Computed values

compound	system	theory	remark	result
a-InGaZnO4 (cooling rate 270 K/ps)	O atom (bonded to 2 In and 1 Ga; 2.35 Å from the defect) at an O vacancy (charge 0; the missing O was bonded to 1 In, 1 Ga and 2 Zn; nearest metals In at 1.6 Å, Zn at 1.8 Å, Ga at 2.3 Å, Zn at 2.8 Å and Ga at 3.4 Å)	LAK on r²SCAN geometries	such values missed their lab check; a learned potential made the glass	¹⁷O quadrupole coupling C_Q (eQV_zz/h) 6.17 MHz
amorphous 3:1:1 indium-gallium-zinc oxide	O atom (bonded to 2 Ga and 1 Zn; to 2 In, 1 Ga and 1 Zn without the defect; 2.32 Å from the defect) at interstitial H (charge -1; as H on metal; nearest metals In at 1.9 Å, In at 1.9 Å, Ga at 2.7 Å, Zn at 3.0 Å and Zn at 3.0 Å)	DFT-r2SCAN	such values missed their lab check; a learned potential made the glass; usually not the lowest form at this charge; includes a lasting rearrangement of the glass	¹⁷O quadrupole coupling C_Q (eQV_zz/h) 5.01 MHz; electric-field-gradient (EFG) asymmetry η 0.34
a-In-Zn-O (cation ratio In:Zn = 1:1)	O atom (of a hydroxyl; neighbours In at 2.15 Å (which has 6 O), In at 2.18 Å (6 O), In at 2.54 Å (6 O); H at 0.993 Å; 0.99 Å from the defect) at interstitial H (charge +1; as a hydroxyl; nearest metals In at 2.6 Å, Zn at 2.6 Å, In at 2.7 Å, In at 2.9 Å and In at 3.0 Å)	DFT-r2SCAN	such values missed their lab check; a learned potential made the glass; includes a lasting rearrangement of the glass	¹⁷O quadrupole coupling C_Q (eQV_zz/h) -4.71 MHz; electric-field-gradient (EFG) asymmetry η 0.65
amorphous Ga-Zn oxide (Ga:Zn = 2:1)	O atom (bonded to 1 Ga and 3 Zn; 3.75 Å from the defect) at interstitial H (charge -1; as H on metal; nearest metals Zn at 1.7 Å, Zn at 1.8 Å, Zn at 1.9 Å, Ga at 3.1 Å and Ga at 3.5 Å)	LAK on r²SCAN geometries	such values missed their lab check; a learned potential made the glass; usually not the lowest form at this charge; includes a lasting rearrangement of the glass	¹⁷O quadrupole coupling C_Q (eQV_zz/h) 3.08 MHz
amorphous In-Ga-Zn oxide (In:Ga:Zn = 3:1:2)	O atom (bonded to 3 In and 1 Ga; 2.16 Å from the defect) at an O vacancy holding one H (charge +1; as H on metal; the missing O was bonded to 4 In; nearest metals In at 2.0 Å, In at 2.3 Å, In at 2.4 Å, In at 2.4 Å and In at 3.4 Å)	DFT-r2SCAN	such values missed their lab check; a learned potential made the glass; the structure isn't a minimum in HSE06; includes a lasting rearrangement of the glass	¹⁷O quadrupole coupling C_Q (eQV_zz/h) 2.71 MHz; electric-field-gradient (EFG) asymmetry η 0.54
amorphous Ga2O3 (a-Ga2O3)	O atom (bonded to 3 Ga; to 2 Ga without the defect; 3.43 Å from the defect) at an O vacancy (charge 0; the missing O was bonded to 3 Ga; nearest metals Ga at 1.3 Å, Ga at 1.7 Å, Ga at 2.4 Å, Ga at 3.3 Å and Ga at 3.7 Å)	LAK on r²SCAN geometries	such values missed their lab check; a learned potential made the glass	¹⁷O quadrupole coupling C_Q (eQV_zz/h) 4.57 MHz
amorphous 4:1:1 indium-gallium-zinc oxide	O atom (bonded to 3 In and 1 Zn at 1.94 to 2.27 Å), pristine, quenched model 4	r²SCAN with semicore states	such values missed their lab check; a learned potential made the glass	¹⁷O quadrupole coupling C_Q (eQV_zz/h) 2.24 MHz
amorphous 1:1:4 indium-gallium-zinc oxide	O atom (bonded to 1 Ga and 3 Zn; 3.17 Å from the defect) at an O vacancy (charge 0; the missing O was bonded to 1 Ga and 2 Zn; nearest metals Ga at 1.5 Å, Zn at 1.7 Å, Zn at 1.7 Å, Zn at 3.4 Å and Zn at 3.4 Å)	LAK on r²SCAN geometries	such values missed their lab check; a learned potential made the glass	¹⁷O quadrupole coupling C_Q (eQV_zz/h) 2.12 MHz
amorphous In-Ga-Zn oxide (In:Ga:Zn = 2:2:1)	O atom (bonded to 2 In and 1 Ga at 1.86 to 2.15 Å), defect-free, quenched sample 1	HSE06 on r²SCAN geometries	such values missed their lab check; a learned potential made the glass	¹⁷O quadrupole coupling C_Q (eQV_zz/h) 2.95 MHz
amorphous 1:1:2 indium-gallium-zinc oxide	O atom (bonded to 2 In and 1 Zn at 1.91 to 2.26 Å), pristine, quenched model 1	LAK on r²SCAN geometries	such values missed their lab check; a learned potential made the glass	¹⁷O quadrupole coupling C_Q (eQV_zz/h) 3.21 MHz
amorphous 5:1:6 indium-gallium-zinc oxide	O atom (bonded to 2 In and 2 Zn at 1.93 to 2.32 Å), pristine, quenched model 4	HSE06 on r²SCAN geometries	such values missed their lab check; a learned potential made the glass	¹⁷O quadrupole coupling C_Q (eQV_zz/h) 2.90 MHz
amorphous 2:1:2 indium-gallium-zinc oxide	O atom (bonded to 2 In, 1 Ga and 1 Zn at 2.00 to 2.18 Å), pristine, quenched model 4	LAK on r²SCAN geometries	such values missed their lab check; a learned potential made the glass	¹⁷O quadrupole coupling C_Q (eQV_zz/h) 2.65 MHz
amorphous 1:2:1 indium-gallium-zinc oxide	O atom (bonded to 1 In and 2 Ga; 3.93 Å from the defect) at an O vacancy holding one H (charge +1; as H on metal; the missing O was bonded to 1 Ga and 3 Zn; nearest metals Zn at 1.7 Å, Zn at 1.9 Å, Zn at 2.1 Å, Ga at 2.7 Å and In at 3.5 Å)	LAK on r²SCAN geometries	such values missed their lab check; a learned potential made the glass	¹⁷O quadrupole coupling C_Q (eQV_zz/h) 4.33 MHz
amorphous 10:1:1 indium-gallium-zinc oxide	O atom (bonded to 3 In; 3.06 Å from the defect) at interstitial H (charge +1; as a hydroxyl; nearest metals In at 2.5 Å, In at 2.7 Å, Zn at 2.7 Å, In at 2.9 Å and In at 3.1 Å)	LAK on r²SCAN geometries	such values missed their lab check; a learned potential made the glass	¹⁷O quadrupole coupling C_Q (eQV_zz/h) 3.64 MHz
amorphous 1:3:6 indium-gallium-zinc oxide	O atom (bonded to 1 Ga and 3 Zn; 3.58 Å from the defect) at an O vacancy holding two H (charge +2; as one H on metal and a hydroxyl; the missing O was bonded to 1 In, 1 Ga and 2 Zn; nearest metals Ga at 1.9 Å, Zn at 2.0 Å, Zn at 2.2 Å, In at 3.1 Å and Ga at 3.5 Å)	HSE06 on r²SCAN geometries	such values missed their lab check; a learned potential made the glass; the sign means little, as η is near 1	¹⁷O quadrupole coupling C_Q (eQV_zz/h) 3.44 MHz
amorphous In-Ga-Zn oxide (In:Ga:Zn = 2:1:3)	O atom (bonded to 1 In and 3 Zn; 2.83 Å from the defect) at an O vacancy (charge 0; the missing O was bonded to 2 In and 1 Zn; nearest metals Zn at 1.7 Å, In at 1.9 Å, In at 2.1 Å, In at 3.3 Å and Zn at 3.5 Å)	LAK on r²SCAN geometries	such values missed their lab check; a learned potential made the glass; it may ionize in a larger cell	¹⁷O quadrupole coupling C_Q (eQV_zz/h) 1.92 MHz